reaction Ni(EtCp)2(g) + 28 H2O(g) → Ni(s) + 14 CO2(g) + 37 H2(g) / RPBE//rev-vdW-DF2 (remark: this method missed its lab check, putting depositions too far uphill) / electronic energy of reaction 11.26 eV / reaction free energy at 200 °C with each gas at 1 bar -6.28 eV / reaction free energy at 300 °C with each gas at 1 bar -8.57 eV / reaction free energy at 400 °C with each gas at 1 bar -10.97 eV
surface step SiH₄* + F* → SiH₃* + HF* on Si-terminated C54-TiSi₂(111) with 15.4 F per nm² already adsorbed, in-plane cell area 1.36 nm² / harmonic transition-state theory on RPBE//rev-vdW-DF2 (remark: the surface itself rearranges; the layer rearranges into a lower form than its reference; the layer has a lower arrangement that the search missed; may include a further rebuilding of the surface; the products may have a lower form, or attract; a lower path may have been missed; may be too fast, as any rise to the separated fragments isn't counted) / log10 kb (s⁻¹ per site, unit coverages) at 300 °C 12.4
KTaO₃ perovskite, (111)-oriented single-domain R3̄m film, misfit strain um = -2%, pseudocubic axes ordered a ≤ b ≤ c, 0 K, fixed-strain boundary conditions / r2SCAN+rVV10 with PBEsol's Born charges and ε∞ (remark: this method missed its lab check; the soft mode is very sensitive to the pseudopotentials) / lowest principal value of the static dielectric constant κ 95.7 / principal static dielectric constant ε2 (ε1 ≤ ε2 ≤ ε3) 95.7 / largest principal static dielectric constant 139
ZnCu in Pm3̄m, [100] tensile deformation with full transverse and shear relaxation / r2SCAN / stiffness of the softest long-wavelength acoustic mode at a tensile strain of 3.8% 6.7 GPa
amorphous InZnO_x (In/Zn = 2/1), O atom (neighbours In at 2.07 Å (which has 6 O), In at 2.14 Å (5 O), In at 2.23 Å (6 O), In at 2.33 Å (6 O)), defect-free, melt-quenched sample 6, broadened by 1 eV, energy scale aligned to the experimental peak of ZnO / r2SCAN with half a core hole (remark: not checked against measurements; a learned potential made the glass) / O K-edge XANES peak height (absolute cross section, peak 1 of 2) 1.13 Mb / oxygen K-edge photoabsorption cross section at peak 2 of 2 1.04 Mb
monoclinic HfO2 in P21/c, Sc on Hf's site next to Si on Hf's site, charge -2, spin 1/2, about C1 symmetry, nucleus: Hf with 7 O at 2.03 to 2.25 Å, 3.44 Å from the atom with the most spin / PBEsol on HSE06 geometries (remark: the isotropic part lacks core polarization) / A_iso(¹⁷⁷Hf) 14.5 MHz / dipolar ¹⁷⁷Hf hyperfine coupling constant T (A∥ = a_iso + 2T) 1.02 MHz
wurtzite AlN in P63mc, Hf on Al's site next to Ti on Al's site, in its lowest form at each charge / r2SCAN (remark: not checked against measurements) / lowest principal elastic dipole moment at charge 0 (positive sign: defect expands the lattice) 13.8 eV / second-largest principal component of the elastic dipole tensor for charge state 0 (positive if the defect expands the lattice) 16.4 eV / highest principal component of the elastic dipole tensor, P_max (charge state 0, positive for expansion of the host) 24.4 eV
bare (101̄0) face of GaN, C atom (in CH3; bonded to 3 H, and to Ga of the surface) of reacted AlMe2(OiPr) (split into C4H10AlO (on Ga and N) and CH3 (on Ga)), θ = 1.01 nm⁻² / r2SCAN ΔSCF on r2SCAN+rVV10 geometries (remark: its lab check passed, but had no case like this; other products may be lower) / BE(C 1s) relative to E_vac of the surface prior to adsorption (single-line experimental calibration) 288.28 eV
bare Ru(0001), band of the skeletal bend at N bonded to two C and Ta (mixed with the Ta-N stretch of N bonded to two C and Ta; rock of CH3 bonded to N; one mode per cell) at the reacting site after the step Ta(NMe2)5 → Ta(NMe2)4* + NMe2*, 1.0 nm² cell / r2SCAN+rVV10 (remark: not checked against measurements; the product may have lower forms) / IR intensity per cell from the dynamic dipole normal to the surface 7.8 km/mol
β-Si₃N₄(101̄0) with surface group densities of 4.5 nm⁻² for NH₂ and 4.5 nm⁻² for NH, etch step (*N)2Si(OH)2 + H2O(g) → (*N)Si(OH)3 + *NH (H2O breaking the Si-N back bond; once the site has reacted with 1 H2O), simulation cell of 1.32 nm² / r2SCAN+rVV10 (remark: this method missed its lab check on barriers; a lower path may exist) / forward barrier from the adsorbed state 2.30 eV / TS energy relative to isolated reactants 1.64 eV / back-reaction barrier 1.92 eV
reaction CH₃OH* → CH₃* + OH* on Al/Cu-terminated θ-CuAl₂(101) / rev-vdW-DF2 (remark: not checked against measurements) / reaction energy relative to isolated adsorbed species, without coadsorbate interactions -1.36 eV
adsorbed SiF₃CH₃ on Co/Si-terminated CoSi₂(110) / detailed balance with unit sticking on rev-vdW-DF2 (remark: this method missed its lab check on binding energies) / base-10 logarithm of the desorption rate constant in s⁻¹ at 200 °C 12.8 / base-10 logarithm of the desorption rate constant in s⁻¹ at 300 °C 13.2 / base-10 logarithm of the desorption rate constant in s⁻¹ at 400 °C 13.4
Mo in Im3̄m, B-F pair, with B interstitial and F substituting off-center for Mo,, pair at 3.09 Å in a cell of 108 lattice sites, bridged by 2 host atoms, 6 Mo in the first shell of B, 5 in that of F / PBEsol on rescaled r2SCAN geometries (remark: not checked against measurements; may include binding to the vacancy beside F; the interaction reaches far, so further shells and periodic images may matter) / binding energy Eb (positive values indicate an attractive interaction) 0.168 eV
amorphous indium gallium zinc oxide with an atomic ratio of In:Ga:Zn = 1:2:1, In atom (bonded to 5 O; 3.61 Å from the defect) at an O vacancy (charge +2; the missing O was bonded to 2 Ga and 1 Zn; nearest metals Ga at 2.5 Å, Zn at 2.7 Å, Ga at 2.7 Å, Ga at 2.9 Å and Ga at 3.1 Å) / r2SCAN (remark: such values missed their lab check, which had only other elements; a learned potential made the glass) / C_Q(¹¹⁵In) -105 MHz / η (EFG) 0.59
a parallel bilayer of BN sliding from Ab Bc to Ab Ca stacking, at -4% biaxial strain, sites lettered from the bottom, anions in capitals / rev-vdW-DF2 (remark: not checked against measurements) / critical shear stress for interlayer sliding 250 MPa
reaction 7 Al(C2H5)3(g) + ZrF4(g) → ZrAl3(s) + 4 Al(C2H5)2F(g) + 13 C2H4(g) + 13/2 H2(g) / optB88-vdW//rev-vdW-DF2 (remark: this method missed its lab check, putting depositions too far uphill) / electronic energy of reaction 10.49 eV / reaction free energy at 200 °C with each gas at 1 bar -0.85 eV / reaction free energy at 300 °C with each gas at 1 bar -2.85 eV / reaction free energy at 400 °C with each gas at 1 bar -4.83 eV
reaction Rh(acac)(cod)* → Rh(cod)* + acac* on Rh(111) precovered with 23.5 B per nm², 1.57 nm² cell, acac: acetylacetonate, cod: 1,5-cyclooctadiene / optB88-vdW//rev-vdW-DF2 (remark: the same calculation in rev-vdW-DF2 missed its lab check on clean surfaces' barriers; the layer has a lower arrangement that the search missed; the barrier may be far too high, as the path may not begin at the reactant's lowest pose; the saddle has no imaginary mode on a rigid slab; the surface itself rearranges; the search may have missed a lower arrangement of the layer; DFT didn't follow the whole path; the saddle is mainly another motion than the bond's breaking; it binds differently on the clean surface; the clean surface's value is doubtful) / coverage-induced shift of the transition-state energy from its clean-surface value, both relative to the gas phase 0.12 eV
α-quartz SiO₂ in P3₂21, nitrogen-hafnium pair (NO–HfSi), charge +1, spin 1, about C1 symmetry, nucleus: O with 1 Si at 1.62 Å and 1 Hf at 1.91 Å, 2.73 Å from the atom with the most spin / PBEsol on HSE06 geometries / isotropic hyperfine parameter a for ¹⁷O -5.57 MHz / anisotropic part b of the ¹⁷O hyperfine interaction (A∥ = a_iso + 2b) -4.65 MHz / ¹⁷O nuclear quadrupole coupling e²Qq/h -2.31 MHz / Voronoi spin population of the atom 0.058 electrons
clean (110) facet of NiAl, ordered monolayer of the phosphonic acid C6H7O3P (R-PO(OH)2 → RPO3* + H2, R = phenyl) / rev-vdW-DF2 (remark: not checked against measurements; a small difference, which magnifies errors; at one density or more, the molecules pull a cation off the surface, and may etch it) / incremental reaction energy per added molecule (3.46 → 4.33 nm⁻², negative if exothermic) -0.3 eV
rutile SnO₂, interstitial palladium (Pdᵢ) diffusion, path: the lowest for long-range travel along one line, charge +2 / r2SCAN (remark: not checked against measurements) / energy barrier to migration with the cell volume changed hydrostatically by -1.5% 0.873 eV / energy barrier to migration with the cell volume changed hydrostatically by +1.5% 0.878 eV / migration barrier Em (ε_biaxial = -2%, (001) plane) 0.920 eV / migration barrier Em (ε_biaxial = +2%, (001) plane) 0.821 eV / lowest migration barrier over all orientations with uniaxial stress along [100] giving -1% strain 0.908 eV / lowest migration barrier over all orientations with uniaxial stress along [100] giving +1% strain 0.899 eV
amorphous InGaO_x (In/Ga = 1/5), Ga atom (bonded to 4 O and 1 H; to 5 O without the defect; 1.85 Å from the defect) at an O vacancy holding two H (charge 0; as two H on metals; the missing O was bonded to 3 Ga; nearest metals Ga at 1.9 Å, Ga at 1.9 Å, Ga at 2.1 Å, Ga at 3.1 Å and Ga at 3.6 Å) / LAK on r2SCAN geometries (remark: such values missed their lab check; a learned potential made the glass) / ⁷¹Ga quadrupole coupling constant (C_Q) -29.2 MHz
RhAl in Pm-3m, Mg migration by the vacancy mechanism, on Rh's site, paired with a vacancy of Rh / RPBE on r2SCAN geometries (remark: not checked against measurements; an upper bound; activation energies built on it missed their lab check) / migration barrier in all three dimensions 3.32 eV / highest transition-state energy among the impurity hops, referenced to the ground-state impurity–vacancy complex 1.39 eV
ZrO₂ (polar orthorhombic Pca2₁) doped with Er on 6.25% of the cation sublattice and charge-balanced by vacancies on 1.56% of O sites, (001) thin film, in-plane biaxial strain +2%, one Zr₃₀Er₂O₆₃ quasirandom supercell, homogeneous ferroelectric switching along the polar/spacer layer-exchange path / r2SCAN+rVV10 / average displacement of the anions with respect to the cations 0.485 angstrom / path-averaged effective charge of an anion -1.88 e
near-interface V_N, SiO₂ on the polar faces of GaN, interface 2: N-polar GaN(0001̄) against SiO₂, site 3.2 Å into GaN with 4 Ga neighbours / HSE06 (remark: one site in one model; this method missed its lab check) / Fermi contact coupling of 69Ga at the atom carrying the most spin, charge state 0 1576.8 MHz
single In vacancy near where Al₂O₃ meets the As-terminated (001) face of In₀.₅Ga₀.₅As, In₀.₅Ga₀.₅As side of interface 2, 5.4 Å in, lower (001) face of In₀.₅Ga₀.₅As with As termination against Al₂O₃, 4 As first neighbours / HISS (remark: one site in one model; the same calculation in HSE06 missed its lab check) / effective Hubbard correlation energy U of the defect at charge -1 1.03 eV / effective Hubbard correlation energy U of the defect at charge -2 -0.29 eV
gas-phase ion-pair formation e⁻ + SbH(tBu)2 → Sb(tBu)2⁺ + H⁻ + e⁻ / r2SCAN-D4//ωB97X-D3(BJ) (remark: not checked against measurements) / reaction threshold energy from thermochemistry at 0 K 9.08 eV
clean Si(001)-2×1 with rebonded SB steps, reaction Si3H8(g) → SiH(SiH3)2* + H* (dissociative adsorption) at two neighbouring rebonded atoms at a step's foot (bare Si and bare Si), 4.73 nm² cell / RPBE//r2SCAN+rVV10 (remark: r2SCAN+rVV10 missed its lab check on barriers; a structure isn't fully relaxed; its electronic state is in doubt; other bonds change too; the steps were kept buckled, though a level form with spins is lower in some methods) / E_rev‡, largest minimum-to-saddle rise 1.88 eV
hydrogen substituting for a single silicon atom 3.1 Å beneath the nickel-terminated (100) surface of delta-Ni₂Si, b shortest, a intermediate, c longest axis, H at the side of the vacancy, vacancy formation counted / r2SCAN+rVV10 on rescaled rev-vdW-DF2 geometries (remark: the same calculation in rev-vdW-DF2 missed its lab check on pure metals) / energy change on moving the impurity to this site from an equivalent site 3.5 Å below the surface 0.33 eV
gas-phase protolysis Pt(CH3)3Cp + CH3C(O)OH → Pt(CH3C(O)O)(CH3)2Cp + CH4 / transition-state theory with Eckart tunneling on PBE0-D3(BJ)//ωB97X-D3(BJ) (remark: the same calculation in ωB97M-V missed its lab check on rates) / common logarithm of the high-pressure limiting rate coefficient in cm³ molecule⁻¹ s⁻¹ at 100 °C -31.0 / common logarithm of the high-pressure limiting rate coefficient in cm³ molecule⁻¹ s⁻¹ at 200 °C -27.9 / common logarithm of the high-pressure limiting rate coefficient in cm³ molecule⁻¹ s⁻¹ at 300 °C -25.8 / common logarithm of the high-pressure limiting rate coefficient in cm³ molecule⁻¹ s⁻¹ at 400 °C -24.2
Ta₂C in P3̄m1, Pd impurity, chemical potentials bounded by the elemental phases or spontaneous vacancy formation, competing compounds not considered / r2SCAN (remark: this method missed its lab check) / activation energy for Ta-vacancy-mediated diffusion at equilibrium under Ta-rich conditions, referenced to the most stable site 8.03 eV / equilibrium Ea for Ta-vacancy-assisted diffusion from the ground-state site, C-rich 6.93 eV
amorphous GaZnO_x (Ga/Zn = 1/2), O atom (bonded to 1 Ga and 2 Zn; 3.13 Å from the defect) at an O vacancy (charge +2; the missing O was bonded to 1 Ga and 2 Zn; nearest metals Zn at 1.7 Å, Ga at 2.6 Å, Zn at 3.1 Å, Zn at 3.2 Å and Ga at 3.3 Å) / r2SCAN (remark: such values missed their lab check; a learned potential made the glass) / ¹⁷O C_Q 4.91 MHz / η (EFG) 0.29
interstitial H near the a-La₂O₃/a-HfO₂ interface, 5.3 Å deep in the a-La₂O₃ layer measured from interface 2, with bonds to 1 La and 1 O when charged +1, and to 3 La when charged -1 / HSE06 (remark: one site in one model; the H stays a proton, with its electrons on the stack's own atoms) / spin-only total magnetic moment of the supercell, charge state 0 1 Bohr magnetons / minimum bond length at the H atom (H–O bond), charge state 0 0.972 angstrom / IAO partial charge on H (charge state 0) 0.32 e / peak single-atom spin from Hirshfeld population analysis, on La, in the 0 charge state 0.24 Bohr magnetons